Computed values

According to PET-OMat-S (machine-learned potential), monoclinic Cu2HgSnS4 (space group C2, no. 5) has a mean atomic volume of 21.9 A^3/atom.
According to PET-OMat-S (machine-learned potential), orthorhombic FeCoNi6B4 (space group Amm2, no. 38) (at 12 GPa) has a mean atomic volume of 8.4 A^3/atom.
At the DFT (PBEsol) level, orthorhombic NbCr2InB4 (space group Pmmm, no. 47) shows a mean atomic volume of 10.1 A^3/atom.
At the r2SCAN+D3(BJ) level, orthorhombic carbon bisulfide (space group Cmce, no. 64) (-2.4% biaxial strain in the (001) plane) shows a mean atomic volume of 25.3 A^3/atom.
At the DFT (PBEsol) level, hexagonal CoNiPd2 (space group P-6m2, no. 187) shows a mean atomic volume of 12.8 A^3/atom.
At the r2SCAN meta-GGA level, cubic Cr6IrRh (space group Pm-3, no. 200) (-2% biaxial strain in the (001) plane) shows a mean atomic volume of 11.9 A^3/atom.
According to AM05, Fe2Al3Ga (space group C2) has a mean atomic volume of 12.5 A^3/atom.
According to DFT (PBEsol), Ti3VC2P2 (space group P-3m1) has a mean atomic volume of 11.8 A^3/atom.